Formula & Space group & System & Functional & Remark & Result \\
\hline
K2MgSiTeSe3 & Cm, no. 8 & - & AK13 & - & lowest photon energy hν with α ≥ 10 μm⁻¹ 4.010 eV; optical reflectivity at a wavelength of 589 nm 13.51 %; real part of the complex refractive index at 589 nm 2.162; 589 nm extinction coefficient 0.000; real part of the complex refractive index at 193 nm 2.250; 193 nm extinction coefficient 1.522 \\
RhCaSe3 & Cmcm, no. 63 & - & OFR2 & doubtful: it includes the strain energy of another functional's geometry & heat of formation -0.98 eV per atom \\
ZnNaRb2F6 & Fm-3m, no. 225 & - & PET-MAD-S 1.6 (machine-learned potential) & - & compression modulus 45 GPa \\
Pb4SSe3 & Cmmm, no. 65 & - & r²SCAN & - & average volume per atom 28.8 Å³/atom \\
SnPb3Se4 & C2/m, no. 12 & under an applied pressure of 2 GPa & PBEsol & - & average volume per atom 26.9 Å³/atom \\
Hg2Zn5Te7 & I-4m2 & - & MACE-MPA-0+D3(BJ) (machine-learned potential) & - & average volume per atom 30.4 Å³/atom \\
CaIr2In2 & I4/mmm & - & vdW-DF-C09 & - & average volume per atom 21.6 Å³/atom \\
MgGeS2 & P4/mmm & - & PET-OMat-S (machine-learned potential) & - & average volume per atom 19.0 Å³/atom \\
Sn4CdPbS6 & P2/m, no. 10 & - & MACE-MPA-0 (machine-learned potential) & - & heat of formation -0.43 eV per atom \\
W4SeTe7 & Pm, no. 6 & +1.6% uniaxial strain parallel to [100] & rev-vdW-DF2 & - & average volume per atom 25.1 Å³/atom \\
PdFe7 & I4/mmm, no. 139 & - & PBEsol & - & electronic density of states near the Fermi level (within about 0.2 eV) 0.868 states/eV per atom; spin polarisation near the Fermi level -24.82 %; highest spin magnetic moment among all atomic sites 2.623 μ_B; MCA energy (positive for easy-axis anisotropy) -0.010 meV per atom; magnetocrystalline anisotropy energy density (positive for an easy axis) -0.131 MJ/m³; M_orb for the most magnetic atomic species 0.050 μ_B \\
Mg7S2Se2Te3 & R3m, no. 160 & under biaxial strain of -0.75% in the (11-20) plane & r²SCAN & - & calculated E_gap 2.07 eV \\
Sn3TiS4Te4 & C2, no. 5 & under biaxial strain of -0.75% in the (100) plane & r²SCAN & - & electronic density of states near the Fermi level (within about 0.4 eV) 0.344 states/eV per atom; strain-induced change in total energy 0.391 meV per atom; ⟨σ∥⟩ (tension positive) -0.278 GPa \\
AlRu4Nb3 & R-3m, no. 166 & lattice fixed to that of Nb3Ru4In & r²SCAN & doubtful: the average over energy may be far from the value at the Fermi level itself, and can even change the other way & electronic density of states near the Fermi level (within about 0.2 eV) 0.994 states/eV per atom \\
Hg2Cs4AsSb & Amm2, no. 38 & - & r²SCAN & - & average volume per atom 46.1 Å³/atom \\
InMg2O4 & I4/mmm, no. 139 & - & MACE-MPA-0 (machine-learned potential) & without LO-TO splitting & highest Γ-point phonon frequency 709 cm-1 \\
AlPtNiRu & F-43m, no. 216 & - & optB88-vdW+SOC & - & calculated E_gap 0.00 eV \\
Ni3SnS4 & P-43m, no. 215 & - & vdW-DF-C09 & - & calculated E_gap 0.00 eV \\
Hg5Zn3Se4Te4 & Cm, no. 8 & P1-ordered, unlike-pair fraction 58% & r²SCAN & - & relative energy taking the Cm atomic ordering with 58% unlike-species pairs as zero -0.013 meV per atom \\
MoVSnS6 & P3m1, no. 156 & - & TASK & - & electronic density of states near the Fermi level (within about 0.2 eV) 0.267 states/eV per atom; spin polarisation near the Fermi level 52.36 %; highest spin magnetic moment among all atomic sites 1.494 μ_B \\
Ti3VN4 & Cmmm & -0.75% biaxial strain in the (001) plane & rMS-RPBEl & - & calculated E_gap 0.00 eV \\
Ga2Si2O7 & C2/m & - & PBEsol & - & average electron effective mass 0.37 m_e \\
AlNi6Se2 & I4mm, no. 107 & lattice fixed to that of Ni6AlTe2 & MS1 & - & electronic density of states near the Fermi level (within about 0.2 eV) 0.655 states/eV per atom \\
In4Co6NiAu & P3m1, no. 156 & - & vdW-DF2 & doubtful: it includes the strain energy of another functional's geometry & heat of formation 0.33 eV per atom \\